{"compound": "bare Ru(0001)", "system": "surface Ru atom (bonded to H and 9 Ru; level with the adsorbate-free surface's top heavy atom) beside reacted EtI (split into C2H5 (on Ru) and I (on Ru)), coverage 0.99 per nm²", "method": "r2SCAN+rVV10", "remark": "other products may be lower", "bond length d(Ru-H) [Å]": 2.03, "smallest bond length d(Ru–Ru) [Å]": 2.57, "maximum bond distance r_max(Ru–Ru) [Å]": 2.72}
{"compound": "clean RuAl(110) surface", "system": "surface Ru atom (bonded to H, 6 Al and 4 Ru; level with the adsorbate-free surface's top heavy atom) beside reacted (benzene)(1,3-cyclohexadiene)ruthenium (split into C12H13Ru (on Al and Ru) and H (on Ru)), coverage 1.00 per nm²", "method": "r2SCAN+rVV10", "remark": "other products may be lower", "bond length d(Ru-H) [Å]": 1.80, "min. Ru-Al bond distance [Å]": 2.56, "longest Ru-Al bond distance [Å]": 2.62, "smallest bond length d(Ru–Ru) [Å]": 2.95, "maximum bond distance r_max(Ru–Ru) [Å]": 3.03}